Calculated properties

* LaInGeS4 (space group P21): HSE06 computed lowest direct bandgap 2.36 eV, computed E$_g$^SOC 2.16 eV
* tetragonal CaSn$_2$Bi (space group P4/mmm): r2SCAN+rVV10 plasma energy 7.29 eV, r.m.s. Fermi speed 10.3 ×10⁵ m/s, figure of merit ρ$_{0λ}$ 10.3 ×10⁻¹⁶ Ω m², minimum unscreened plasma frequency 6.70 eV, Drude plasma energy (maximum over directions) 8.35 eV, resistivity–mean free path product along the best axis 8.29 ×10⁻¹⁶ Ω m²